First-principles data

Within r2SCAN+rVV10, BaPt (space group P6_3/mmc) is found to have a bulk modulus of 58 GPa.

As2Cd3O8 (space group R-3m) was studied in r²SCAN, where its bulk modulus equals 123 GPa.

Experimentally, PTh (Fm-3m) has a bulk modulus of 137 GPa. rock-salt PTh was studied in r²SCAN, where its bulk modulus equals 117 GPa.

Cu2GdSi2 (space group I4/mmm) was studied in r²SCAN, where its bulk modulus equals 123 GPa.

Within r²SCAN, LiPb2Y (space group P4/nmm) is found to have a bulk modulus of 47 GPa.

F6PdPt (space group R-3) was studied in r²SCAN, where its bulk modulus equals 43 GPa.

Within r²SCAN, Ba5O(O2)3(OH)2 (space group P1) is found to have a bulk modulus of 65 GPa.

L12 LuPt3 (space group Pm-3m) was studied in r²SCAN, where its bulk modulus equals 202 GPa.

TaW2 (space group Fmmm) was studied in r²SCAN, where its bulk modulus equals 279 GPa.

Within r²SCAN, NiPtSi (space group P4/nmm) is found to have a bulk modulus of 231 GPa.

V3MnB2 (space group Amm2) was studied in r²SCAN, where its bulk modulus equals 156 GPa.

Co3NiB4 (space group Pm) was studied in r²SCAN, where its bulk modulus equals 313 GPa.

Within r²SCAN, Ba5In5Pb (space group P-6m2) is found to have a bulk modulus of 29 GPa.

CrBeB (space group Pnma) was studied in r²SCAN, where its bulk modulus equals 194 GPa.

NbOCl3 (space group P-421m) (no spin) was studied in r2SCAN+rVV10, where its bulk modulus equals 18 GPa.

Within GGA-PBE, In3Mg (space group R-3m) is found to have a bulk modulus of 36 GPa.

Within r²SCAN, CrNi3SiTi (space group R3m) is found to have a bulk modulus of 192 GPa.

AgB2O6Ta (space group Pmn2_1) was studied in r²SCAN, where its bulk modulus equals 42 GPa.

Fe3SSe5 (space group Pmn2_1) was studied in r²SCAN, where its bulk modulus equals 129 GPa.

Within r2SCAN+rVV10, Na4Ge2Te5 (space group P-1) is found to have a bulk modulus of 20 GPa.

AlB2V3 (space group Pmmn) was studied in r²SCAN, where its bulk modulus equals 199 GPa.

Within r2SCAN+rVV10, TlAgTe (space group P21/m) is found to have a bulk modulus of 31 GPa.

Within GGA-PBE, FeSi-type RhSn is found to have a bulk modulus of 141 GPa.

Ni3Sn (space group Pmmn) was studied in r²SCAN, where its bulk modulus equals 188 GPa.